Computed values

r2SCAN+rVV10 predicts that PbCdIn2Cl6 in P4mm has an electric field gradient (EFG) Vzz at lead nuclei of -6.57 ×10²¹ V/m², an electric field gradient asymmetry η at the lead nucleus of 0.00, an electric field gradient (EFG) Vzz at cadmium nuclei of -1.24 ×10²¹ V/m², an electric field gradient asymmetry η at the cadmium nucleus of 0.00, an electric field gradient (EFG) Vzz at indium nuclei of 0.57 ×10²¹ V/m² and an electric field gradient asymmetry η at the indium nucleus of 0.09.
r2SCAN meta-GGA gives BaO8P2Sn in C2/m, #12 an electric field gradient (EFG) Vzz at phosphorus nuclei of -2.89 ×10²¹ V/m² and an electric field gradient asymmetry η at the phosphorus nucleus of 0.05.
r2SCAN+rVV10 gives K2PaSe6Sm2 in C2/m, #12 an electric field gradient (EFG) Vzz at potassium nuclei of -1.12 ×10²¹ V/m², an electric field gradient asymmetry η at the potassium nucleus of 0.10, a magnitude of the K quadrupole coupling constant of 1.64 MHz and a frequency of the uppermost K NQR line of 0.821 MHz.
r2SCAN+rVV10 gives GeHg2I6 in C2/m, #12 an electric field gradient (EFG) Vzz at germanium nuclei of -3.47 ×10²¹ V/m², an electric field gradient asymmetry η at the germanium nucleus of 0.22, a magnitude of the Ge quadrupole coupling constant of 16.4 MHz and a frequency of the uppermost Ge NQR line of 2.73 MHz.
r2SCAN meta-GGA predicts that DyGe2Ni2 in I4/mmm, #139 has an electric field gradient (EFG) Vzz at nickel nuclei of 0.63 ×10²¹ V/m², an electric field gradient asymmetry η at the nickel nucleus of 0.00, a magnitude of the Ni quadrupole coupling constant of 2.48 MHz, a frequency of the uppermost Ni NQR line of 1.24 MHz, an electric field gradient (EFG) Vzz at germanium nuclei of 7.63 ×10²¹ V/m² and an electric field gradient asymmetry η at the germanium nucleus of 0.00.
r2SCAN meta-GGA gives NiRuZnZr in Pmmm, #47 an electric field gradient (EFG) Vzz at zinc nuclei of -2.72 ×10²¹ V/m², an electric field gradient asymmetry η at the zinc nucleus of 0.56, a magnitude of the Zn quadrupole coupling constant of 8.02 MHz and a frequency of the uppermost Zn NQR line of 2.28 MHz.
r2SCAN meta-GGA gives BaClNO3 in Pnma, #62 an electric field gradient (EFG) Vzz at barium nuclei of 4.27 ×10²¹ V/m², an electric field gradient asymmetry η at the barium nucleus of 0.68, a magnitude of the Ba quadrupole coupling constant of 24.4 MHz, a frequency of the uppermost Ba NQR line of 13.1 MHz, an electric field gradient (EFG) Vzz at nitrogen nuclei of -0.39 ×10²¹ V/m² and an electric field gradient asymmetry η at the nitrogen nucleus of 0.33.
r2SCAN+rVV10 gives C14H13NO4 in Pc, #7 an electric field gradient (EFG) Vzz at nitrogen nuclei of -6.92 ×10²¹ V/m², an electric field gradient asymmetry η at the nitrogen nucleus of 0.15, a magnitude of the N quadrupole coupling constant of 3.42 MHz and a frequency of the uppermost N NQR line of 2.69 MHz.
r2SCAN meta-GGA gives Pd4Rb2S17U6 in P4/mnc, #128 an electric field gradient (EFG) Vzz at rubidium nuclei of 2.67 ×10²¹ V/m², an electric field gradient asymmetry η at the rubidium nucleus of 0.00, a magnitude of the Rb quadrupole coupling constant of 8.63 MHz and a frequency of the uppermost Rb NQR line of 4.32 MHz.
r2SCAN meta-GGA predicts that CdF6MgRb in C2/m, #12 has an electric field gradient (EFG) Vzz at rubidium nuclei of -1.71 ×10²¹ V/m², an electric field gradient asymmetry η at the rubidium nucleus of 0.31, a magnitude of the Rb quadrupole coupling constant of 5.52 MHz, a frequency of the uppermost Rb NQR line of 2.80 MHz, an electric field gradient (EFG) Vzz at magnesium nuclei of 2.59 ×10²¹ V/m² and an electric field gradient asymmetry η at the magnesium nucleus of 0.47.
r2SCAN meta-GGA gives ordered TiIn0.75Ga0.25 in P4/mmm, #123 an electric field gradient (EFG) Vzz at gallium nuclei of -9.04 ×10²¹ V/m², an electric field gradient asymmetry η at the gallium nucleus of 0.02, a magnitude of the Ga quadrupole coupling constant of 37.4 MHz and a frequency of the uppermost Ga NQR line of 18.7 MHz.
r2SCAN meta-GGA gives Ca5Ga4Mg in P4/mmm, #123 an electric field gradient (EFG) Vzz at magnesium nuclei of 0.14 ×10²¹ V/m², an electric field gradient asymmetry η at the magnesium nucleus of 0.00, a magnitude of the Mg quadrupole coupling constant of 0.656 MHz and a frequency of the uppermost Mg NQR line of 0.197 MHz.